We ran HSE06 with spin–orbit coupling on electrons in the conduction band of zuktamrurite (FeP2) and found that its Seebeck coefficient at 300 K (doping 1e+18 per cm³) is -571 μV/K, its Seebeck coefficient at 300 K (doping 1e+19 per cm³) is -374 μV/K, its Seebeck coefficient at 300 K (doping 1e+20 per cm³) is -187 μV/K and its Seebeck coefficient at 300 K (doping 1e+21 per cm³) is -58 μV/K.
When hole transport in hexagonal Ba3Ti3O6(BO3)2 (space group P-62m, #189) is calculated with r²SCAN with spin–orbit coupling (remark: The holes are so heavy that they may hop rather than move in bands, which the calculation assumes), the Seebeck coefficient at 300 K (doping 1e+18 per cm³) is 760 μV/K, the Seebeck coefficient at 300 K (doping 1e+19 per cm³) is 561 μV/K, the Seebeck coefficient at 300 K (doping 1e+20 per cm³) is 364 μV/K and the Seebeck coefficient at 300 K (doping 1e+21 per cm³) is 170 μV/K.